[r2SCAN] Ga3K in I-4m2: rms displacement along one axis at 0 K (K) = 0.069 Å, rms displacement along one axis at 0 K (Ga) = 0.047 Å
[r2SCAN] Mn2TiSe4 in Cm: rms displacement along one axis at 0 K (Mn) = 0.052 Å, rms displacement along one axis at 0 K (Ti) = 0.051 Å, rms displacement along one axis at 0 K (Se) = 0.043 Å
[r2SCAN] Dy(HCO2)3 in R3m: rms displacement along one axis at 0 K (Dy) = 0.031 Å, rms displacement along one axis at 0 K (H) = 0.145 Å, rms displacement along one axis at 0 K (C) = 0.061 Å, rms displacement along one axis at 0 K (O) = 0.063 Å
[r2SCAN+rVV10] Au2BaSiS4 in I222: rms displacement along one axis at 0 K (Ba) = 0.047 Å, rms displacement along one axis at 0 K (Au) = 0.041 Å, rms displacement along one axis at 0 K (Si) = 0.050 Å, rms displacement along one axis at 0 K (S) = 0.054 Å
[r2SCAN+rVV10] Cd2Sn2Sb3P in C2: rms displacement along one axis at 0 K (Cd) = 0.048 Å, rms displacement along one axis at 0 K (Sn) = 0.041 Å, rms displacement along one axis at 0 K (Sb) = 0.041 Å, rms displacement along one axis at 0 K (P) = 0.052 Å
[r2SCAN] VCr2S4 in Cm: rms displacement along one axis at 0 K (Cr) = 0.042 Å, rms displacement along one axis at 0 K (V) = 0.043 Å, rms displacement along one axis at 0 K (S) = 0.047 Å
[r2SCAN] SrAg2SnS4 in I222: rms displacement along one axis at 0 K (Ag) = 0.053 Å, rms displacement along one axis at 0 K (Sr) = 0.053 Å, rms displacement along one axis at 0 K (Sn) = 0.040 Å, rms displacement along one axis at 0 K (S) = 0.057 Å
[r2SCAN] AgZnPS4 in I-4: rms displacement along one axis at 0 K (Ag) = 0.053 Å, rms displacement along one axis at 0 K (Zn) = 0.050 Å, rms displacement along one axis at 0 K (P) = 0.047 Å, rms displacement along one axis at 0 K (S) = 0.055 Å
[r2SCAN+U] GeMoO4 in I41md: rms displacement along one axis at 0 K (Ge) = 0.033 Å, rms displacement along one axis at 0 K (Mo) = 0.030 Å, rms displacement along one axis at 0 K (O) = 0.051 Å
[r2SCAN+rVV10] Pb2Se5 in P1: rms displacement along one axis at 0 K (Pb) = 0.043 Å, rms displacement along one axis at 0 K (Se) = 0.049 Å
[r2SCAN+rVV10] Zn4MnTe5 in I-4: rms displacement along one axis at 0 K (Zn) = 0.050 Å, rms displacement along one axis at 0 K (Mn) = 0.051 Å, rms displacement along one axis at 0 K (Te) = 0.040 Å
[r2SCAN] B1 CrN: rms displacement along one axis at 0 K (Cr) = 0.035 Å, rms displacement along one axis at 0 K (N) = 0.049 Å
[r2SCAN] ScYGe2O7 in C2: rms displacement along one axis at 0 K (Y) = 0.038 Å, rms displacement along one axis at 0 K (Sc) = 0.041 Å, rms displacement along one axis at 0 K (Ge) = 0.035 Å, rms displacement along one axis at 0 K (O) = 0.059 Å
[r2SCAN+rVV10] GePO3F in P21/c: rms displacement along one axis at 0 K (Ge) = 0.046 Å, rms displacement along one axis at 0 K (P) = 0.045 Å, rms displacement along one axis at 0 K (O) = 0.064 Å, rms displacement along one axis at 0 K (F) = 0.069 Å
[r2SCAN] AlNaP2S6 in Fdd2: rms displacement along one axis at 0 K (Na) = 0.077 Å, rms displacement along one axis at 0 K (Al) = 0.055 Å, rms displacement along one axis at 0 K (P) = 0.048 Å, rms displacement along one axis at 0 K (S) = 0.057 Å
[r2SCAN] double perovskite IrLa2LiO6: rms displacement along one axis at 0 K (Li) = 0.087 Å, rms displacement along one axis at 0 K (La) = 0.035 Å, rms displacement along one axis at 0 K (Ir) = 0.027 Å, rms displacement along one axis at 0 K (O) = 0.058 Å
[r2SCAN+rVV10] MgGeF4 in C2: rms displacement along one axis at 0 K (Mg) = 0.054 Å, rms displacement along one axis at 0 K (Ge) = 0.049 Å, rms displacement along one axis at 0 K (F) = 0.067 Å
[r2SCAN+U] Nb2TiBa3O9 in P-3m1: rms displacement along one axis at 0 K (Ba) = 0.034 Å, rms displacement along one axis at 0 K (Ti) = 0.038 Å, rms displacement along one axis at 0 K (Nb) = 0.030 Å, rms displacement along one axis at 0 K (O) = 0.056 Å
[r2SCAN] TlLuC2O6 in C2/c: rms displacement along one axis at 0 K (Tl) = 0.045 Å, rms displacement along one axis at 0 K (Lu) = 0.033 Å, rms displacement along one axis at 0 K (C) = 0.054 Å, rms displacement along one axis at 0 K (O) = 0.069 Å
[r2SCAN] Sn2Zn2As3N in C2: rms displacement along one axis at 0 K (Zn) = 0.047 Å, rms displacement along one axis at 0 K (Sn) = 0.037 Å, rms displacement along one axis at 0 K (As) = 0.041 Å, rms displacement along one axis at 0 K (N) = 0.055 Å
[r2SCAN] BeGeAsP in I212121: rms displacement along one axis at 0 K (Be) = 0.066 Å, rms displacement along one axis at 0 K (Ge) = 0.039 Å, rms displacement along one axis at 0 K (As) = 0.039 Å, rms displacement along one axis at 0 K (P) = 0.047 Å
[r2SCAN] ZnInF6 in R-3: rms displacement along one axis at 0 K (Zn) = 0.041 Å, rms displacement along one axis at 0 K (In) = 0.038 Å, rms displacement along one axis at 0 K (F) = 0.068 Å
[r2SCAN+rVV10] GaMnSe3 in Cmc21: rms displacement along one axis at 0 K (Mn) = 0.047 Å, rms displacement along one axis at 0 K (Ga) = 0.045 Å, rms displacement along one axis at 0 K (Se) = 0.045 Å
[r2SCAN+U] CaMo3(BO3)4 in C2: rms displacement along one axis at 0 K (Ca) = 0.051 Å, rms displacement along one axis at 0 K (Mo) = 0.032 Å, rms displacement along one axis at 0 K (B) = 0.052 Å, rms displacement along one axis at 0 K (O) = 0.057 Å
[r2SCAN+rVV10] SiSeS in Ima2: rms displacement along one axis at 0 K (Si) = 0.053 Å, rms displacement along one axis at 0 K (Se) = 0.052 Å, rms displacement along one axis at 0 K (S) = 0.060 Å
[r2SCAN+U] YMn3B4O12 in R3: rms displacement along one axis at 0 K (Y) = 0.037 Å, rms displacement along one axis at 0 K (Mn) = 0.038 Å, rms displacement along one axis at 0 K (B) = 0.052 Å, rms displacement along one axis at 0 K (O) = 0.057 Å
[r2SCAN] MgHgS2 in Pmc21: rms displacement along one axis at 0 K (Mg) = 0.061 Å, rms displacement along one axis at 0 K (Hg) = 0.046 Å, rms displacement along one axis at 0 K (S) = 0.054 Å
[r2SCAN+U] RhCoBaO6 in P1: rms displacement along one axis at 0 K (Ba) = 0.040 Å, rms displacement along one axis at 0 K (Co) = 0.037 Å, rms displacement along one axis at 0 K (Rh) = 0.033 Å, rms displacement along one axis at 0 K (O) = 0.059 Å
[r2SCAN] ZnCu2SiTe2Se2 in Fmm2: rms displacement along one axis at 0 K (Cu) = 0.052 Å, rms displacement along one axis at 0 K (Zn) = 0.051 Å, rms displacement along one axis at 0 K (Si) = 0.049 Å, rms displacement along one axis at 0 K (Te) = 0.038 Å, rms displacement along one axis at 0 K (Se) = 0.042 Å
[r2SCAN] Ba2As6O11 in P1: rms displacement along one axis at 0 K (Ba) = 0.041 Å, rms displacement along one axis at 0 K (As) = 0.043 Å, rms displacement along one axis at 0 K (O) = 0.068 Å
[r2SCAN] HgAg2GeSeS3 in Cm: rms displacement along one axis at 0 K (Ag) = 0.060 Å, rms displacement along one axis at 0 K (Hg) = 0.049 Å, rms displacement along one axis at 0 K (Ge) = 0.043 Å, rms displacement along one axis at 0 K (Se) = 0.048 Å, rms displacement along one axis at 0 K (S) = 0.055 Å
[r2SCAN] CaP2N4 in Cc: rms displacement along one axis at 0 K (Ca) = 0.051 Å, rms displacement along one axis at 0 K (P) = 0.037 Å, rms displacement along one axis at 0 K (N) = 0.052 Å